α-cristobalite SiO2(101) with 4.9 single silanols per nm², reaction O-Co(C5H5)* + HCOOH → O-Co(O2CH)* + CpH (co-reactant's ligand exchange; following O-H* + CoCp2 → O-Co(C5H5)* + CpH; the grafted Co is bonded to one O and one OH of the surface), 1.63 nm² cell by transition-state theory on r²SCAN+rVV10 (remark: this method missed its lab check on barriers; a lower path may exist; a spin crossing wasn't calculated; its electronic state is in doubt; the products lie above the transition state; the reference surface isn't in its lowest form) => log10(rate/s⁻¹) per free site from the gas at 1 Torr, 300 °C 4.5, log10(rate/s⁻¹) per free site from the gas at 1 Torr, 400 °C 4.1, log k (base 10, s⁻¹) referenced to the adsorbed state, T = 100 °C 5.0, log k (base 10, s⁻¹) referenced to the adsorbed state, T = 200 °C 6.8, log k (base 10, s⁻¹) referenced to the adsorbed state, T = 300 °C 8.0, log k (base 10, s⁻¹) referenced to the adsorbed state, T = 400 °C 8.8
β-Si3N4(0001) with 6.0 NH2 and 6.0 NH per nm², reaction N-SiH2(NHtBu)* + NH2 → N-SiH(NHtBu)* + NH3 (hydrogen abstraction by a radical; following N-H* + SiH2(NHtBu)2 → N-SiH2(NHtBu)* + tBuNH2; the grafted Si is bonded to one NH of the surface), 1.50 nm² cell by transition-state theory on HSE06-D3(BJ)//r²SCAN+rVV10 with a ωB97M-V cluster correction (remark: not checked against measurements) => log10(r/s⁻¹) per free site from the gas at 1 Torr and 100 °C 2.8, log10(r/s⁻¹) per free site from the gas at 1 Torr and 200 °C 2.9, log10(r/s⁻¹) per free site from the gas at 1 Torr and 300 °C 2.9, log10(r/s⁻¹) per free site from the gas at 1 Torr and 400 °C 3.0, decadic logarithm of the unimolecular rate constant (s⁻¹) for reaction of the adsorbed complex at 100 °C 9.5, decadic logarithm of the unimolecular rate constant (s⁻¹) for reaction of the adsorbed complex at 200 °C 10.0
adsorbate-free amorphous Al2O3, etch step CCl4(g) → CCl3 (near the surface, with no covalent bond to it) + Cl (on 1 Al), with the surface's Al-O formed, where the CCl3 is held as a cation (CCl4 breaking its C-Cl bond), 1.11 nm² cell by transition-state theory on HSE06-D3(BJ)//r²SCAN+rVV10 (remark: not checked against measurements; one patch of a glass that a learned potential made) => log10(r/s⁻¹) for barrier crossing per vacant site from the gas at 1 Torr and 250 °C 2.9, log10(r/s⁻¹) for barrier crossing per vacant site from the gas at 1 Torr and 600 °C 2.4, decadic logarithm of the barrier-crossing rate constant in s⁻¹ from the adsorbed state at 25 °C 4.0, decadic logarithm of the barrier-crossing rate constant in s⁻¹ from the adsorbed state at 250 °C 7.6, decadic logarithm of the barrier-crossing rate constant in s⁻¹ from the adsorbed state at 600 °C 9.6
clean GaAs(110), reaction H2O(g) → OH* + H* (dissociative adsorption; OH goes to the Ga atom and H to the As atom) at two bonded surface atoms (bare Ga and bare As), 1.35 nm² cell by transition-state theory on ωB97M-V//r²SCAN+rVV10 (remark: r2SCAN+rVV10 missed its lab check on barriers) => log10(rate/s⁻¹) per free site from the gas at 1 Torr, 400 °C -2.7, log10(rate/s⁻¹) per free site from the gas at 1 Torr, 550 °C -1.7, log10(rate/s⁻¹) per free site from the gas at 1 Torr, 700 °C -1.0, log k (base 10, s⁻¹) referenced to the adsorbed state, T = 400 °C 1.4, log k (base 10, s⁻¹) referenced to the adsorbed state, T = 550 °C 3.6, log k (base 10, s⁻¹) referenced to the adsorbed state, T = 700 °C 5.0
unpassivated Ge(100) p(2×2) surface with buckled dimers, reaction SiCl4 → SiCl3* + Cl* (dissociative adsorption), 1.28 nm² cell by transition-state theory on r²SCAN+rVV10 (remark: this method missed its lab check on barriers) => log10(rate/s⁻¹) per free site from the gas at 1 Torr, 100 °C 0.6, log10(rate/s⁻¹) per free site from the gas at 1 Torr, 200 °C 0.8, log10(rate/s⁻¹) per free site from the gas at 1 Torr, 300 °C 0.9, log10(rate/s⁻¹) per free site from the gas at 1 Torr, 400 °C 1.1, log k (base 10, s⁻¹) referenced to the adsorbed state, T = 100 °C 6.4, log k (base 10, s⁻¹) referenced to the adsorbed state, T = 200 °C 7.6
hydrogen-passivated Si0.5Ge0.5(100)-2×1 surface with a single H bonded to every dimer atom, etch step (*Ge)(*Si)(*SiH)Ge(OH) + H2O(g) → (*Ge)(*SiH)Ge(OH)2 + *SiH (H2O breaking the Ge-Si back bond), at the Ge that starts bonded to O at 1.81, Si at 2.40, Si at 2.48 and Ge at 2.45 Å, whose 2.40 Å bond breaks, 1.22 nm² cell by transition-state theory on HSE06-D3(BJ)//r²SCAN+rVV10 (remark: r2SCAN+rVV10 missed its lab check on barriers; one random arrangement of the alloy) => log10(r/s⁻¹) for barrier crossing per vacant site from the gas at 1 Torr and 25 °C -21.4, log10(r/s⁻¹) for barrier crossing per vacant site from the gas at 1 Torr and 250 °C -11.5, log10(r/s⁻¹) for barrier crossing per vacant site from the gas at 1 Torr and 600 °C -6.1, decadic logarithm of the barrier-crossing rate constant in s⁻¹ from the adsorbed state at 25 °C -18.6, decadic logarithm of the barrier-crossing rate constant in s⁻¹ from the adsorbed state at 250 °C -5.8, decadic logarithm of the barrier-crossing rate constant in s⁻¹ from the adsorbed state at 600 °C 0.9
hydroxylated rutile SnO2(110), with 4.7 terminal OH and 4.7 bridging OH per nm², reaction O-H* + WF6 → O-WF5* + HF (first ligand exchange), 1.29 nm² cell by transition-state theory on r²SCAN+rVV10 (remark: this method missed its lab check on barriers; sensitive to the slab's thickness; the products lie above the transition state) => log10(rate/s⁻¹) per free site from the gas at 1 Torr, 300 °C 4.3, log10(rate/s⁻¹) per free site from the gas at 1 Torr, 400 °C 3.8, log10 of the rate coefficient in s⁻¹ for the barrier crossing out of an intermediate at 100 °C 2.6, log10 of the rate coefficient in s⁻¹ for the barrier crossing out of an intermediate at 200 °C 4.9, log10 of the rate coefficient in s⁻¹ for the barrier crossing out of an intermediate at 300 °C 6.4, log10 of the rate coefficient in s⁻¹ for the barrier crossing out of an intermediate at 400 °C 7.5
4H-SiC(0001) with a single hydrogen atom chemisorbed on each first-layer Si atom, etch step (*C)3Si• + SF4(g) → (*C)3SiF + SF3(g) (the dangling bond taking F from SF4), 0.98 nm² cell by transition-state theory on rev-vdW-DF2//r²SCAN+rVV10 (remark: r2SCAN+rVV10 missed its lab check on barriers; on the hexagonally stacked one of this polytype's two terraces; semilocal DFT tends to lower or remove radicals' barriers) => log10(r/s⁻¹) for barrier crossing per vacant site from the gas at 1 Torr and 25 °C 1.7, log10(r/s⁻¹) for barrier crossing per vacant site from the gas at 1 Torr and 250 °C 2.1, log10(r/s⁻¹) for barrier crossing per vacant site from the gas at 1 Torr and 600 °C 2.5, decadic logarithm of the barrier-crossing rate constant in s⁻¹ from the adsorbed state at 25 °C 7.3, decadic logarithm of the barrier-crossing rate constant in s⁻¹ from the adsorbed state at 250 °C 9.8, decadic logarithm of the barrier-crossing rate constant in s⁻¹ from the adsorbed state at 600 °C 11.1
bare rutile TiO2(110), ligand transfer O* + SiF4 → O-SiF3* + F*, which hands F to a top Ti atom (originally bonded to 5 O), 1.15 nm² cell by transition-state theory on rev-vdW-DF2//r²SCAN+rVV10 (remark: not checked against measurements; sensitive to the slab's thickness) => log10(rate/s⁻¹) per free site, from the gas at 1 Torr and 150 °C 1.6, log10(rate/s⁻¹) per free site, from the gas at 1 Torr and 250 °C 1.6, log10(rate/s⁻¹) per free site, from the gas at 1 Torr and 350 °C 1.6, common logarithm of the elementary-step rate constant in s⁻¹ at 150 °C, referenced to the adsorbed state 7.4, common logarithm of the elementary-step rate constant in s⁻¹ at 250 °C, referenced to the adsorbed state 8.3, common logarithm of the elementary-step rate constant in s⁻¹ at 350 °C, referenced to the adsorbed state 8.9
pristine AlN(10-10), reaction PH3(g) → PH2* + H* (dissociative adsorption; PH2 goes to the Al atom and H to the N atom) at two bonded surface atoms (bare Al and bare N), 1.23 nm² cell by transition-state theory on RPBE//r²SCAN+rVV10 (remark: r2SCAN+rVV10 missed its lab check on barriers) => log10(r/s⁻¹) per free site from the gas at 1 Torr and 1100 °C 1.8, log10(r/s⁻¹) per free site from the gas at 1 Torr and 1350 °C 2.0, log10(r/s⁻¹) per free site from the gas at 1 Torr and 1600 °C 2.2, decadic logarithm of the unimolecular rate constant (s⁻¹) for reaction of the adsorbed complex at 1100 °C 10.3, decadic logarithm of the unimolecular rate constant (s⁻¹) for reaction of the adsorbed complex at 1350 °C 10.7, decadic logarithm of the unimolecular rate constant (s⁻¹) for reaction of the adsorbed complex at 1600 °C 11.1
bare wurtzite ZnO(10-10), ligand transfer O* + SOF2 → O-SOF* + F*, which hands F to a top Zn atom (originally bonded to 3 O), 1.34 nm² cell by transition-state theory on HSE06-D3(BJ)//r²SCAN+rVV10 (remark: not checked against measurements) => log10(rate/s⁻¹) per free site, from the gas at 1 Torr and 150 °C 3.7, log10(rate/s⁻¹) per free site, from the gas at 1 Torr and 250 °C 3.1, log10(rate/s⁻¹) per free site, from the gas at 1 Torr and 350 °C 2.6, common logarithm of the elementary-step rate constant in s⁻¹ at 150 °C, referenced to the adsorbed state 5.5, common logarithm of the elementary-step rate constant in s⁻¹ at 250 °C, referenced to the adsorbed state 6.7, common logarithm of the elementary-step rate constant in s⁻¹ at 350 °C, referenced to the adsorbed state 7.6
hydroxylated h-La2O3(0001) with 10.0 OH/nm², reaction O-La(iPrCp)2* + H2O → O-La(iPrCp)(OH)* + iPrCpH (co-reactant's ligand exchange; following O-H* + La(iPrCp)3 → O-La(iPrCp)2* + iPrCpH; the grafted La is bonded to one O and two OH of the surface), 1.20 nm² cell by transition-state theory on HSE06-D3(BJ)//r²SCAN+rVV10 (remark: r2SCAN+rVV10 missed its lab check on barriers; the barrier may be largely the molecule's release from another site; the products lie above the transition state) => log10(rate/s⁻¹) per free site from the gas at 1 Torr, 100 °C 0.9, log10(rate/s⁻¹) per free site from the gas at 1 Torr, 200 °C 1.2, log10(rate/s⁻¹) per free site from the gas at 1 Torr, 300 °C 1.4, log10(rate/s⁻¹) per free site from the gas at 1 Torr, 400 °C 1.6, log k (base 10, s⁻¹) referenced to the adsorbed state, T = 100 °C 2.8, log k (base 10, s⁻¹) referenced to the adsorbed state, T = 200 °C 4.9